We ran r2SCAN meta-GGA on an O atom (bonded to 2 Ga; 3.89 Å from the defect) at interstitial H (charge -1; as H on metal; nearest metals Zn at 1.7 Å, In at 1.9 Å, Ga at 3.1 Å, Ga at 3.4 Å and Zn at 3.4 Å) in amorphous InGaZnO4 of low density (5.53 g/cm³) (remark: not checked against measurements; a learned potential made the glass; usually not the lowest form at this charge; without the cell's charged background, about 0.2 eV higher per unit of positive charge; with the core hole its sign may differ) and found that its initial-state O 1s core-level shift (CLS) from the mean O binding energy in the defect-free film is -0.66 eV and its initial-state oxygen 1s core-electron binding energy minus that of the same atom without the defect is 0.08 eV.